DFT results

a-HfO<sub>2</sub> with a surface OH coverage of 6.7 per nm², reaction [C2H5O]* + Hf(NMe2)4 → NMe2* + [C2H5O]Hf(NMe2)3 (Hf(NMe2)4 = tetrakis(dimethylamido)hafnium) at a full inhibitor layer of ethanol (bound by EtOH + OH* → C2H5O* + H2O; 5.9 per nm²), less one molecule per cell,, 1.19 nm² supercell by HSE06-D3(BJ)//r2SCAN+rVV10 (remark: not checked against measurements; a higher saddle may lie on the way; an unconfirmed saddle; one patch of a glass that a learned potential made) -> ΔE<sub>TS</sub> (vs. separated reactants) 1.24 eV, energy barrier with respect to the adsorbed state 2.18 eV